crystal & symmetry & case & expt. & functional & remark & result \\
\hline
TiAl2 & I41/amd & Ta substituting for Ti, 1 in 8 & - & hybrid DFT (HSE06) & - & electronic density of states near the Fermi level (within about 0.4 eV) 0.345 states/eV per atom \\
Ca$_3$Ga$_2$Ge$_2$ & Immm, #71 & (010) facet, 11.1 Å film & - & r2SCAN+SOC & - & electronic density of states near the Fermi level (within about 0.2 eV) 0.373 states/eV per atom \\
Y$_8$GaAl$_2$ & P$\bar{1}$, #2 & neutral interstitial Al (Al$_\text{i}$), 33-atom cell, from the pure elements & - & rev-vdW-DF2 & doubtful: it includes the strain energy of another functional's geometry & E$_f$ -0.13 eV \\
YSc$_2$Pd$_4$Zn & R$\bar{3}$m, #166 & In-for-Zn substitution (In$_\text{Zn}$), 1 in 4 & - & DFT (r2SCAN) & - & substitutional energy -0.20 eV \\
hexagonal Y$_2$O$_3$ & P$\bar{3}$m1, #164 & Ag-for-Y substitution (Ag$_\text{Y}$), 1 in 12 & undoped Y2O3 (Ia-3): band gap = 5.6 eV (approximate) & MS0 & - & calculated widest DOS gap near the Fermi level E$_F$ 3.537 eV; calculated energy separation between the highest filled and lowest empty states 1.068 eV \\
YZn$_3$ & - & film with its surfaces parallel to the (001) planes, about 10 Å thick, with Li for the outermost Zn & - & DFT (PBEsol) & - & electronic density of states near the Fermi level (within about 0.2 eV) 0.614 states/eV per atom \\
Hf$_3$VS$_4$Se$_4$ & Pm, #6 & ultrathin sheet, 2 layers & - & BEEF-vdW & - & net magnetic moment μ 0.09 Bohr magnetons per atom \\
delafossite LaCuO$_2$ & - & vanadium-for-Cu substitution, 1 in 8 & - & DFT (r2SCAN) & - & net spin magnetic moment per cell 2 μ_B \\